Calculated properties

Task: estimate the r2SCAN+rVV10 result for the reaction Si-N + H2 → Si-H + H-N of one molecule with one Si-N bond in hydrogenated amorphous silicon carbonitride (SiCN:H) with 39% H (modelled as Si36N22C28H54) (at one 1.73 Å bond picked as typical, with the attacked Si bonded to 2 N and 2 C, and the leaving N to 1 H and 2 Si at angles of 121° and 123° to the bond, in the product) (remark: the glass is a bond-switching model).
Answer: distance from the attacked Si to the leaving N 3.58 Å, distance from the attacked Si to the molecule's attacking H 1.47 Å, distance from the molecule's attacking H to the transferred H 1.81 Å and distance from the leaving N to the transferred H 1.01 Å

Task: estimate the r2SCAN+rVV10 result for the reaction Si-N + H2O → Si-OH + H-N of one molecule with one Si-N bond in Hf₂Si₂O₅N₂ glass (at one 1.78 Å bond picked for a low transition state and for a low product, with the attacked Si bonded to 3 O and 1 N, and the leaving N to 3 Si at angles of 116° and 120° to the bond, with the molecule beside it, before it reacts) (remark: a learned potential made the glass).
Answer: distance from the attacked Si to the leaving N 1.91 Å, distance from the attacked Si to the molecule's O 1.84 Å, distance from the molecule's O to the transferred H 0.98 Å and distance from the leaving N to the transferred H 2.11 Å